Calculations on triclinic C12H14Cl4N4O2Pt in P-1, triclinic (external pressure of 1.5 GPa) with r²SCAN+D3(BJ) yield a longest distance from N to its first shell of neighbours of 1.027 Å and a change in volume of -7.295 %.
Calculations on monoclinic C10H8BrN3O2 in P2_1/m, monoclinic (-2% equibiaxial strain in (001)) with r²SCAN+D3(BJ) yield a longest distance from N to its first shell of neighbours of 1.432 Å.
With r²SCAN, we obtain for orthorhombic Ti5C4N in Immm, orthorhombic (+0.75% equibiaxial strain in (010)) a longest distance from N to its first shell of neighbours of 2.187 Å and a strain normal to the (010) plane of -0.333 %.
Calculations on monoclinic Ga4NP2As in Cm, monoclinic (under uniaxial strain of -3% in the [001] direction) with r²SCAN yield a longest distance from N to its first shell of neighbours of 2.136 Å and a mean transverse strain of 0.735 %.
With r²SCAN, we obtain for monoclinic HfZr3N4 in C2/m, monoclinic (under uniaxial strain of -1.5% in the [100] direction) a longest distance from N to its first shell of neighbours of 2.313 Å and a mean transverse strain of 0.442 %.
Calculations on C6H22Br4N2Sn in P-1 (at 3 GPa) with r²SCAN+D3(BJ) yield a longest distance from N to its first shell of neighbours of 1.034 Å and a change in volume of -13.93 %.
With HSE, we obtain for monoclinic Al5BNP3As2 in Pm, monoclinic (+1% equibiaxial strain in (100)) a longest distance from N to its first shell of neighbours of 1.563 Å and a strain normal to the (100) plane of -0.599 %.
Calculations on triclinic C10H3Br2Cl2IN2 in P1, triclinic (external pressure of 1 GPa) with r²SCAN+D3(BJ) yield a longest distance from N to its first shell of neighbours of 1.334 Å and a change in volume of -7.570 %.